Computed values

According to r2SCAN+SOC, Te substituting for P in CuPS (Pnma) (1 in 8) (remark: doubtful: it includes the strain energy of another functional's geometry) has a substitution energy of 1.6 eV. At the optB86b-vdW level, Bi(Te) in stannite Cu2CdGeTe4 (1/16 substitution) (remark: doubtful: it includes the strain energy of another functional's geometry) shows a substitution energy of 1.0 eV. At the HSE06 level, Hf(In) in fluorite-type PtIn2 (1/16 substitution) (remark: doubtful) shows a substitution energy of -0.5 eV. At the PBEsol level, C substituting for B (site 1 of 3) in NbW2MoB4 (Amm2) (1 in 12) shows a substitution energy of 2.3 eV. At the r2SCAN+SOC level, In(Ag) (site 3 of 3) in Ag2Cu (C2/m) (1/24 substitution) (remark: doubtful: it includes the strain energy of another functional's geometry) shows a substitution energy of -0.3 eV. At the MACE-MPA-0 (machine-learned potential) level, Mn(Ti) in Tl2InTiCl6 (R-3) (1/4 substitution) shows a substitution energy of 1.4 eV. According to r2SCAN, Rh substituting for Co (next to 8 Al) in Co4Al3Ge (Pmmm) (1 in 16) has a substitution energy of -1.1 eV. According to r2SCAN, In substituting for Al in CaAl2B2O7 (R32) (1 in 8) has a substitution energy of 4.7 eV.